Simulation summary

formula; symmetry; theory; result; observed
Ag3CdF7; Cm; r2SCAN meta-GGA; "spontaneous magnetization 0.15 T; spin polarization at the Fermi level -100 %"; -
Tl3La2CeTe6; C2/m; r²SCAN+rVV10; spontaneous magnetization 0.026 T; -
Ga2GeV12S24; Imm2; r2SCAN meta-GGA; spontaneous magnetization 0.17 T; -
Mo2FeNi; P4/mmm; r2SCAN meta-GGA; "spontaneous magnetization 0.30 T; spin polarization at the Fermi level 3 %"; -
SnV6O12; R-3; r²SCAN+U; "spontaneous magnetization 0.61 T; spin polarization at the Fermi level 100 %"; -
AgFe2I6Cl2; P-3; r²SCAN+U+rVV10; "spontaneous magnetization 0.25 T; spin polarization at the Fermi level 100 %"; -
K4LiPu3O12; P1; r²SCAN+U; spontaneous magnetization 0.19 T; -
Li2CeUS4; P2/m; r2SCAN meta-GGA; "spontaneous magnetization 0.26 T; spin polarization at the Fermi level 100 %"; -
YFe10Si2; Immm; r2SCAN meta-GGA; "spontaneous magnetization 1.68 T; spin polarization at the Fermi level -32 %"; YFe10Si2 (ThMn12 type, I4/mmm): saturation moment per atom 1.082 μB (77 K)
Cs3NaCa2F9; P-3m1; r2SCAN meta-GGA; "spontaneous magnetization 0.042 T; spin polarization at the Fermi level -100 %"; -
HgVBr3; P-1; r²SCAN+U+rVV10; "spontaneous magnetization 0.15 T; spin polarization at the Fermi level 70 %"; -
Ru2IrO6; P321; r2SCAN meta-GGA; "spontaneous magnetization 0.10 T; spin polarization at the Fermi level -14 %"; -
CuMnS4; P21/c; r2SCAN meta-GGA; "spontaneous magnetization 0.47 T; spin polarization at the Fermi level 70 %"; -
Ce2UTaN6; P21/c; r2SCAN meta-GGA; "spontaneous magnetization 0.085 T; spin polarization at the Fermi level 100 %"; -
ZrMnAs2; P4/nmm; r2SCAN meta-GGA; "spontaneous magnetization 0.58 T; spin polarization at the Fermi level -56 %"; -
Cu3FeS4; P-43m; r2SCAN meta-GGA; "spontaneous magnetization 0.23 T; spin polarization at the Fermi level 98 %"; -